Computed values

Formula; Symmetry; Functional; Result
La2Ag3AuAl4; #115; r2SCAN; "Au 5d electron count per atom (filled states) 9.6; gold 5d band centre (filled states only, Fermi level at zero) -5.10 eV; Al 3p electron count per atom (filled states) 2.4; aluminum 3p band centre (filled states only, Fermi level at zero) -2.49 eV"
NiPdTe2; #2; r2SCAN; "colour parameter L* 78; CIELAB red-green coordinate a* 1; b* coordinate in CIELAB colour space 13; CIE 1976 a,b chroma 13"
gillespite-type CaCrSi4O10; -; r2SCAN+U; "elastic stiffness constant C11 217 GPa; elastic stiffness constant C12 96.5 GPa; elastic stiffness constant C13 62.3 GPa; elastic stiffness constant C33 129 GPa; elastic stiffness constant C44 18.4 GPa; elastic stiffness constant C66 70.7 GPa"
Er6Co2Ga; Immm; r2SCAN; cell volume per atom 23.3 Å3/atom
BaRhZn3; #12; r2SCAN; "real part of the dielectric constant at a wavelength of 633 nm -4.9; absorptive part ε_2 of the complex permittivity for 633 nm light 14"
NiInPaS3; #63; r2SCAN; "closest Ni–S contact distance 2.25 Å; closest Pa–S contact distance 2.65 Å; closest In–S contact distance 3.21 Å"
C6H4O4N2·2H2O; #2; r2SCAN+rVV10; "N 2p electron count per atom (filled states) 3.4; VBM-referenced center of mass of the occupied N 2p partial DOS -3.72 eV"
Ac2Hg3O6; #12; r2SCAN; formation energy per atom -1.93 eV atom⁻¹
Cs3TlNi2F9; #164; r2SCAN+U; net spin moment 0.00 μB/atom
C12H11Cl3N3Ru; #2; r2SCAN+rVV10; "V_zz at the Ru nucleus -24.2 ×10²¹ V/m²; electric field gradient asymmetry η at the ruthenium nucleus 0.32; magnitude of C_Q(Ru) 269 MHz; highest zero-field quadrupole resonance frequency of the Ru nuclei 79.1 MHz"
C9H10N2O5; #2; r2SCAN+rVV10; "m*_h (3° off [11−1]) 2.8 m_e; hole mass 25° off the bc-plane normal 4.9 m_e; m*_h (18° off [111]) 22 m_e"
Zr2ZnSi2; C2/m; r2SCAN; "V_zz at the Zn nucleus 2.86 ×10²¹ V/m²; electric field gradient asymmetry η at the zinc nucleus 0.43; magnitude of C_Q(Zn) 8.43 MHz; highest zero-field quadrupole resonance frequency of the Zn nuclei 2.45 MHz"